DFT results

Crystal  Case  Functional  Remark  Result
uncovered (110) surface of SnO₂ with the rutile structure  ordered monolayer of the carboxylic acid C12H24O2 (R-COOH → RCOO* + H*, R = undecyl, H* on a surface anion)  r²SCAN+rVV10 on rev-vdW-DF2 geometries  not checked against measurements; sensitive to the slab's thickness; a small difference, which magnifies errors; at one density or more, not every molecule is bonded to the surface; at one density or more, protons moved, so the layer isn't quite the equation's product  reaction energy per added molecule (on going from 3.11 to 4.66 per nm², negative if favourable) -1.8 eV
clean monoclinic ZrO₂(1̄11)  ordered monolayer of the thiol C11H22S (R-SH → RS* + H*, R = undec-10-enyl, H* on a surface anion)  rev-vdW-DF2  not checked against measurements; a small difference, which magnifies errors; at one density or more, protons moved, so the layer isn't quite the equation's product  reaction energy per added molecule (on going from 2.25 to 4.51 per nm², negative if favourable) -1.5 eV
pristine (110) facet of Ta  ordered monolayer of the amine C10H6F17N (R-NH2 → RNH2*, R = 1H,1H,2H,2H-perfluorodecyl)  rev-vdW-DF2  not checked against measurements; a small difference, which magnifies errors  reaction energy per added molecule (on going from 2.61 to 3.26 per nm², negative if favourable) -1.3 eV; reaction energy per added molecule (on going from 3.26 to 3.72 per nm², negative if favourable) -1.8 eV
bare NiAl(110)  ordered monolayer of the alkyne C10H18 (R-C≡CH → RCC* + ½ H2, R = octyl)  rev-vdW-DF2  not checked against measurements; a small difference, which magnifies errors  reaction energy per added molecule (on going from 3.46 to 4.33 per nm², negative if favourable) -2.6 eV